{"compound": "P3̄m1 AgScSe₂(101̄2) covered by I4/mmm Sr₂TiO₄(001)", "method": "r2SCAN+rVV10", "work of separation [J/m²]": 1.11, "shortest distance across [Å]": 1.96, "interface dipole [eV]": -3.58}
{"compound": "P3̄m1 Er₂O₂Se(011̄1) covered by Pnma Cd₂GeAs₄(001)", "method": "r2SCAN+rVV10", "work of separation [J/m²]": 0.53, "shortest distance across [Å]": 2.90, "interface dipole [eV]": 0.44}
{"compound": "I4/mmm Pr₂O₂Te(103) covered by Fm3̄m GeTe(110)", "method": "r2SCAN+rVV10", "work of separation [J/m²]": 0.50, "shortest distance across [Å]": 2.84, "interface dipole [eV]": 0.63}
{"compound": "Fm3̄m Ni(110) covered by C2/m TaSb₂(101̄)", "method": "r2SCAN+rVV10", "work of separation [J/m²]": 2.54, "shortest distance across [Å]": 2.40, "contact potential [eV]": 0.58}
{"compound": "Pa3̄ SrN₂O₆(111) covered by P6₃/mmc C(0001)", "method": "r2SCAN+rVV10", "remark": "this method failed a lab check: work of separation", "work of separation [J/m²]": 0.17}
{"compound": "Fm3̄m PmPo(100) covered by Fm3̄m VN(100)", "method": "r2SCAN+rVV10", "work of separation [J/m²]": 1.34, "shortest distance across [Å]": 2.48, "contact potential [eV]": 0.49}
{"compound": "P63/mmc Dy(0001) on I41/amd HfSiO4(100)", "method": "r2SCAN+rVV10", "remark": "this method failed a lab check: work of separation", "work of separation [J/m²]": 1.88}
{"compound": "P63mc ZnO(11-20) on I41/amd BaCu2O2(100)", "method": "r2SCAN+rVV10", "work of separation [J/m²]": 1.61, "shortest distance across [Å]": 1.84, "interface dipole [eV]": 1.86}
{"compound": "Pm3̄m CsBr(100) covered by Fm3̄m Co₂FeAl(100)", "method": "r2SCAN+rVV10", "remark": "this method failed a lab check: work of separation", "work of separation [J/m²]": 0.52}
{"compound": "Pm3̄m CsBr(110) covered by I4/mcm W₅Si₃(110)", "method": "r2SCAN+rVV10", "remark": "this method failed a lab check: work of separation", "work of separation [J/m²]": 0.60}
{"compound": "Fddd TiSi2(010) on P42/nmc ZrO2(001)", "method": "r2SCAN+rVV10", "remark": "this method failed a lab check: work of separation", "work of separation [J/m²]": 1.51}
{"compound": "Fd3̄m Si(100) covered by Pnma IrSi(011)", "method": "r2SCAN+rVV10", "remark": "this method failed a lab check: work of separation", "work of separation [J/m²]": 2.53}
{"compound": "C2/m NbSb₂(001) covered by Pm3̄n V₃Ge(100)", "method": "r2SCAN+rVV10", "work of separation [J/m²]": 3.50, "shortest distance across [Å]": 2.48, "contact potential [eV]": 0.03}
{"compound": "Fm3̄m HoN(100) covered by P3̄m1 Ta₂C(101̄0)", "method": "r2SCAN+rVV10", "remark": "this method failed a lab check: work of separation", "work of separation [J/m²]": 2.27}
{"compound": "Im3̄m Ta(110) covered by I4₁/amd Mo₂N(100)", "method": "r2SCAN+rVV10", "work of separation [J/m²]": 4.77, "shortest distance across [Å]": 2.12, "contact potential [eV]": -0.99}
{"compound": "I4̄2d ZnSnAs₂(110) covered by Fd3̄m Ge(110)", "method": "r2SCAN+rVV10", "work of separation [J/m²]": 1.92, "shortest distance across [Å]": 2.43, "interface dipole [eV]": 0.16}
{"compound": "Mo₂C(111) (ζ-Fe2N type) with an In(101) overlayer", "method": "r2SCAN+rVV10", "work of separation [J/m²]": 2.46, "work of adhesion (at most twice the metal's surface energy) [J/m²]": 1.03, "contact angle [degrees]": 0, "spacing [Å]": 1.42}
{"compound": "SrHfO₃(001) (orthorhombic perovskite type) with a Ni(111) overlayer", "method": "r2SCAN+rVV10", "remark": "this method failed a lab check: a work of adhesion's change between two substrates", "work of separation [J/m²]": 1.55, "work of adhesion (at most twice the metal's surface energy) [J/m²]": 1.55, "contact angle [degrees]": 112}
{"compound": "R-3m MoB2(10-11) on R-3m PtCoO2(01-12)", "method": "r2SCAN+rVV10", "work of separation [J/m²]": 3.07, "shortest distance across [Å]": 1.39, "contact potential [eV]": 0.15}
{"compound": "I4̄ Ti₃Ge(101) covered by P4₂/mnm TaO₂(100)", "method": "r2SCAN+rVV10", "work of separation [J/m²]": 2.67, "shortest distance across [Å]": 1.90, "contact potential [eV]": 0.92}
{"compound": "R3̄m NaHF₂(011̄2) covered by Cmcm LaRh(010)", "method": "r2SCAN+rVV10", "remark": "this method failed a lab check: work of separation", "work of separation [J/m²]": 0.40}
{"compound": "F4̄3m InAs(111)A covered by I222 Ag₂BaSnSe₄(010)", "method": "r2SCAN+rVV10", "work of separation [J/m²]": 0.84, "shortest distance across [Å]": 2.50, "interface dipole [eV]": 0.46}
{"compound": "Pnma NiGe(001) covered by Fm3̄m YH₂(110)", "method": "r2SCAN+rVV10", "work of separation [J/m²]": 1.69, "shortest distance across [Å]": 2.53, "contact potential [eV]": -2.84}
{"compound": "I4̄2m Cu₂CdGeTe₄(001) covered by P6₃/mmc Ti₃SiC₂(101̄2)", "method": "r2SCAN+rVV10", "remark": "this method failed a lab check: work of separation", "work of separation [J/m²]": 1.35}
{"compound": "P2₁/c As₂S₃(010) covered by Fm3̄m TaN(100)", "method": "r2SCAN+rVV10", "remark": "this method failed a lab check: work of separation", "work of separation [J/m²]": 1.38}
{"compound": "P4/mmm NbIr(110) on Pm-3m RuAl(110)", "method": "r2SCAN+rVV10", "work of separation [J/m²]": 5.38, "shortest distance across [Å]": 2.38, "contact potential [eV]": -0.16}
{"compound": "F4̄3m ErNiSb(110) covered by P6̄m2 NbN(101̄0)", "method": "r2SCAN+rVV10", "remark": "this method failed a lab check: work of separation", "work of separation [J/m²]": 1.68}
{"compound": "C2/c Pd₅B₂(201) covered by P4/mmm FeNi(101)", "method": "r2SCAN+rVV10", "work of separation [J/m²]": 3.65, "shortest distance across [Å]": 1.99, "contact potential [eV]": 0.06}
{"compound": "P4/nmm SmSF(001) covered by P6/mmm CoSn(0001)", "method": "r2SCAN+rVV10", "remark": "this method failed a lab check: work of separation", "work of separation [J/m²]": 1.51}
{"compound": "F-43m GaP(110) on I-42d CuAlS2(110)", "method": "r2SCAN+rVV10", "work of separation [J/m²]": 1.69, "shortest distance across [Å]": 2.21, "interface dipole [eV]": -0.11}
{"compound": "Ca(001) on B-ended VB2(0001) (aluminium diboride structure)", "method": "r2SCAN+rVV10", "work of separation [J/m²]": 2.98, "work of adhesion (at most twice the metal's surface energy) [J/m²]": 1.10, "contact angle [degrees]": 0, "spacing [Å]": 2.05}
{"compound": "P-62m Pd2Si(10-10) on Fm-3m LuN(100)", "method": "r2SCAN+rVV10", "remark": "this method failed a lab check: work of separation", "work of separation [J/m²]": 2.60}